Task: estimate the LDA result for Ga_Hf in δ-hafnium(III) nitride (1/16 substitution).
Answer: density of states within about 0.4 eV of the Fermi energy 0.302 states/eV per atom

Task: estimate the MEAM (force field) result for Co3Cu2 (R-3m).
Answer: bulk modulus 195 GPa

Q: What does PBEsol give for Mn4Pd3Co2 (C2/m)?
A: The net magnetization is 1.87 Bohr magnetons per atom.

Task: estimate the r2SCAN result for Ta4CN3 (11-20) (P-6m2) (4.4 Å thin film).
Answer: E_surf 3.35 J m⁻²

Task: estimate the HSE06 result for Pt3RhRu4 (110) (P4mm) (7.6 Å thin film).
Answer: calculated bandgap 0.00 eV

Task: estimate the LDA result for B2TeSeS2 (P-1).
Answer: enthalpy of formation -0.13 eV/atom

Q: What does PBEsol give for C_N (site 2 of 3) in InScYN3 (Imm2) (1/15 substitution)?
A: The unit cell dimension a is 3.324 Å, the lattice parameter b is 4.719 Å, the lattice parameter c is 9.811 Å, the average bond length at the dopant site (6 nearest neighbors) is 2.348 Å and the relative variation of the volume per atom is 0.821 %.

Task: estimate the GAM result for Cu_Ga (site 2 of 2) in monoclinic gallium sesquiselenide (1/12 substitution) (remark: doubtful: it includes the strain energy of another functional's geometry).
Answer: substitution energy E_sub 2.29 eV